DFT results

compound	symmetry	functional	absorption cross section per unit volume of a small sphere in water from 400 to 700 nm [μm²/μm³]	absorption cross section per unit volume of a small sphere in water from 700 to 1350 nm [μm²/μm³]
Pd6Pt2Ge	P-1, #2	DFT-r2SCAN	16	3.4